Simulation summary

(1 0 0)-oriented double perovskite Sr2FeReO6 surface (I4/m), d_slab = 11.0 Å by r²SCAN (remark: doubtful) -> CBM depth below vacuum 3.90 eV
RbO3 (P21/c), (001) surface, 11.2 Å film by HSE06 -> CBM depth below vacuum 3.39 eV
MgLa2ZrO6 (P21/c), (010) surface, 5.8 Å film by r2SCAN+D3(BJ) -> CBM depth below vacuum 1.69 eV
(1 1 0)-oriented tetragonal ordered Ge0.25Si0.75 surface (I-42d), H-terminated 11.6 Å slab by r²SCAN -> CBM depth below vacuum 3.52 eV
(0 0 1)-oriented monoclinic AgGaOS surface (P21/c), d_slab = 5.8 Å by PBEsol -> CBM depth below vacuum 4.16 eV
(1 0 0)-oriented tetragonal FrNa2AsS4 surface (I-42m), d_slab = 10.8 Å by HSE06 -> CBM depth below vacuum 2.87 eV
orthorhombic magnesium telluride (MgTe) (Pmmn), (0 1 0) slab, d_slab = 7.0 Å by HISS+SOC -> CBM depth below vacuum 3.10 eV
Pb2Bi2S5 (P-3m1), sheet, 2 layers by r2SCAN+rVV10 -> CBM depth below vacuum 5.21 eV
(0 1 0)-oriented monoclinic LaCO surface (C2/m), d_slab = 4.0 Å by PBEsol -> CBM depth below vacuum 1.45 eV
rhombohedral rubidium oxide (Rb2O) (R-3m), (11-20) slab, d_slab = 8.3 Å by rVV10 -> CBM depth below vacuum 1.95 eV
tetragonal sodium indium gallium selenide (Na2InGaSe4) (I-4), (1 0 0) slab, d_slab = 6.7 Å by optB88-vdW -> CBM depth below vacuum 4.22 eV
LiAlTe2 (I-42d), (110) surface, 11.2 Å film by HSE06 -> CBM depth below vacuum 3.36 eV